Calculated properties

r²SCAN molecular dynamics run on aluminum trifluoride (AlF3), Al primary knock-on atom (PKA), α-AlF3, 6-fold F-coordinated knock-on atom, 176-atom supercell, 0 K, kick direction about 3° from [0001], 52° from the nearest bond, impact parameter 1.4 Å to the F atom 1.1 Å ahead, a single 9.09 eV recoil event finished: PKA kinetic energy at t = 35.54 fs = 0.22 eV, PKA kinetic energy at t = 55.97 fs = 0.07 eV, PKA kinetic energy at t = 80.49 fs = 0.00 eV, PKA kinetic energy at t = 121.35 fs = 0.10 eV, PKA kinetic energy at t = 182.65 fs = 0.01 eV